Calculated properties

When the (100) Pt$_{2}$NiCu$_{3}$ surface in C2/m, #12 (film thickness 11.7 Å) is calculated with PBEsol (remark: doubtful: the average over energy may be far from the value at the Fermi level itself, and can even change the other way), the density of electronic states g(E) within roughly 0.2 eV on either side of the Fermi level is 0.739 states/eV per atom.
When the (010) NbVC surface in C2/m, #12 (film thickness 9.0 Å) is calculated with HSE06, the density of electronic states g(E) within roughly 0.2 eV on either side of the Fermi level is 0.420 states/eV per atom.
When Sr$_{2}$Ag$_{2}$In in C2/c, #15 is calculated with mBEEF, the density of electronic states g(E) within roughly 0.2 eV on either side of the Fermi level is 0.591 states/eV per atom.
When the (10$\bar{1}$1) Sn$_{4}$Bi$_{2}$P surface in R$\bar{3}$m, #166 (film thickness 11.0 Å) is calculated with r²SCAN+rVV10, the density of electronic states g(E) within roughly 0.2 eV on either side of the Fermi level is 0.412 states/eV per atom.
We ran HSE06 on IrCoCuAl in F$\bar{4}$3m, #216 and found that its density of electronic states g(E) within roughly 0.2 eV on either side of the Fermi level is 0.295 states/eV per atom, its spin polarisation of the electronic states near the Fermi level is -22.96 % and its maximum spin magnetic moment on a single atom is 1.814 Bohr magnetons.
When the (0001) AuCu$_{2}$Sn$_{4}$ surface in R$\bar{3}$m, #166 (film thickness 8.9 Å) is calculated with PBEsol, the density of electronic states g(E) within roughly 0.2 eV on either side of the Fermi level is 0.490 states/eV per atom.
When the (010) surface of Y3RhPd2In2Sn in Amm2 (19.7 Å film) is calculated with HSE12s (remark: doubtful), the density of electronic states g(E) within roughly 0.2 eV on either side of the Fermi level is 0.537 states/eV per atom.
When the (110) surface of MnNiN2 in I-42d (6.0 Å film) is calculated with r2SCAN, the density of electronic states g(E) within roughly 0.2 eV on either side of the Fermi level is 0.542 states/eV per atom.
We ran LDA on the (100) Zr$_{2}$Te surface in C2/m, #12 (film thickness 7.6 Å) and found that its density of electronic states g(E) within roughly 0.2 eV on either side of the Fermi level is 1.197 states/eV per atom.
When the (11-20) surface of Pd2AgCuIn in R3m (4.3 Å film) is calculated with PBEsol, the density of electronic states g(E) within roughly 0.2 eV on either side of the Fermi level is 0.675 states/eV per atom.
We ran SOGGA on WCo$_{2}$Al in P4/mmm, #123 and found that its density of electronic states g(E) within roughly 0.2 eV on either side of the Fermi level is 0.462 states/eV per atom and its Fermi velocity averaged over the Fermi surface is 3.928 10⁵ m/s.
We ran PBEsol on the (10$\bar{1}$0) UPtSn surface in P$\bar{6}$2m, #189 (film thickness 6.3 Å) and found that its density of electronic states g(E) within roughly 0.2 eV on either side of the Fermi level is 2.512 states/eV per atom, its spin polarisation of the electronic states near the Fermi level is 71.93 % and its maximum spin magnetic moment on a single atom is 2.360 Bohr magnetons.
We ran HSE06 on the (100) MnPd$_{2}$Ga surface in I4/mmm, #139 (film thickness 7.9 Å) and found that its density of electronic states g(E) within roughly 0.2 eV on either side of the Fermi level is 0.321 states/eV per atom and its maximum spin magnetic moment on a single atom is 4.641 Bohr magnetons.
When the (10$\bar{1}$0) Ti$_{6}$Pb$_{2}$O surface in P$\bar{3}$m1, #164 (film thickness 10.3 Å) is calculated with r²SCAN+rVV10, the density of electronic states g(E) within roughly 0.2 eV on either side of the Fermi level is 1.021 states/eV per atom.
We ran r²SCAN+SOC on the (100) TiPdAu surface in I4mm, #107 (film thickness 8.3 Å) and found that its density of electronic states g(E) within roughly 0.2 eV on either side of the Fermi level is 0.955 states/eV per atom.
When the (001) Pd$_{3}$AsSe surface in C2/m, #12 (film thickness 12.8 Å) is calculated with HSE06, the density of electronic states g(E) within roughly 0.2 eV on either side of the Fermi level is 0.399 states/eV per atom.
When VMo2 in P21/m is calculated with r²SCAN+SOC, the density of electronic states g(E) within roughly 0.2 eV on either side of the Fermi level is 0.595 states/eV per atom.
We ran r²SCAN+rVV10 on the (11-20) surface of Nb4NiInC2 in P-6m2 (4.7 Å film) (remark: doubtful) and found that its density of electronic states g(E) within roughly 0.2 eV on either side of the Fermi level is 0.512 states/eV per atom.
When the (100) surface of Rh4Ni3Ge in I4/mmm (7.6 Å film) is calculated with r2SCAN, the density of electronic states g(E) within roughly 0.2 eV on either side of the Fermi level is 0.963 states/eV per atom, the spin polarisation of the electronic states near the Fermi level is -51.06 % and the maximum spin magnetic moment on a single atom is 1.111 Bohr magnetons.
When the (010) La$_{6}$CO$_{5}$ surface in C2/m, #12 (film thickness 16.4 Å) is calculated with r²SCAN+D3(BJ)-ATM, the density of electronic states g(E) within roughly 0.2 eV on either side of the Fermi level is 0.476 states/eV per atom.
When TaMo$_{5}$ in P$\bar{3}$m1, #164 is calculated with BEEF-vdW, the density of electronic states g(E) within roughly 0.2 eV on either side of the Fermi level is 0.547 states/eV per atom.
When the (100) ordered Hf$_{0.8}$Ti$_{0.2}$C surface in I4/m, #87 (film thickness 7.2 Å) is calculated with SG4, the density of electronic states g(E) within roughly 0.2 eV on either side of the Fermi level is 0.123 states/eV per atom.
We ran GAM on Y3Ge2 in P4/mbm and found that its density of electronic states g(E) within roughly 0.2 eV on either side of the Fermi level is 0.985 states/eV per atom.
When SrLa2Cu6 in P6/mmm is calculated with AM05, the density of electronic states g(E) within roughly 0.2 eV on either side of the Fermi level is 0.648 states/eV per atom.
When the (001) surface of Nb2Mo in I4/mmm (14.6 Å film) is calculated with LDA, the density of electronic states g(E) within roughly 0.2 eV on either side of the Fermi level is 1.043 states/eV per atom.
We ran SOGGA on the (100) Y$_{3}$GeTe$_{2}$ surface in Immm, #71 (film thickness 4.2 Å) and found that its density of electronic states g(E) within roughly 0.2 eV on either side of the Fermi level is 0.617 states/eV per atom.
We ran PBEsol on the (100) surface of NiAu4 in I4/m (9.5 Å film) and found that its density of electronic states g(E) within roughly 0.2 eV on either side of the Fermi level is 0.582 states/eV per atom.
When the (11$\bar{2}$0) AlSnS$_{2}$ surface in R$\bar{3}$m, #166 (film thickness 3.5 Å) is calculated with r2SCAN, the density of electronic states g(E) within roughly 0.2 eV on either side of the Fermi level is 0.168 states/eV per atom.
We ran r²SCAN+SOC on the (101) W$_{4}$Rh$_{5}$Zn surface in P4/mmm, #123 (film thickness 5.4 Å) and found that its density of electronic states g(E) within roughly 0.2 eV on either side of the Fermi level is 0.893 states/eV per atom.
We ran optB88-vdW on WRu$_{2}$Ga in P4/mmm, #123 and found that its density of electronic states g(E) within roughly 0.2 eV on either side of the Fermi level is 0.621 states/eV per atom and its Fermi velocity averaged over the Fermi surface is 4.751 10⁵ m/s.
We ran HSE06 on the (010) Hf$_{2}$ZrIn$_{3}$ surface in Cmmm, #65 (film thickness 19.7 Å) (remark: doubtful) and found that its density of electronic states g(E) within roughly 0.2 eV on either side of the Fermi level is 0.500 states/eV per atom.
We ran r2SCAN on Sr2Ag in C2/m and found that its density of electronic states g(E) within roughly 0.2 eV on either side of the Fermi level is 0.751 states/eV per atom, its Hill-averaged shear modulus G$_{H}$ is 9.86 GPa, its VRH-averaged elastic modulus E is 25.19 GPa, its ν (Hill average) is 0.277, its speed of sound (longitudinal, polycrystalline) is 2.856 km s⁻¹ and its v$_{t}$ (polycrystal) is 1.585 km s⁻¹.